{"compound": "Zr4RuRh", "space_group": "P4/mmm", "system": "(101) facet, 15.6-Å-thick slab", "method": "PET-OMAD-S (machine-learned potential)", "surface energy [J/m2]": 1.97}